DFT results

[HSE06 on r²SCAN geometries] underdense amorphous InGaZnO4 of density 5.53 g/cm³, In atom (bonded to 4 O; to 5 O without the defect; 3.86 Å from the defect) at interstitial H (charge -1; as H on metal; nearest metals Ga at 1.6 Å, Zn at 1.7 Å, Ga at 3.1 Å, Ga at 3.1 Å and Ga at 3.1 Å) (remark: such values missed their lab check, which had only other elements; a learned potential made the glass; usually not the lowest form at this charge): QCC C_Q for In-115 = 282 MHz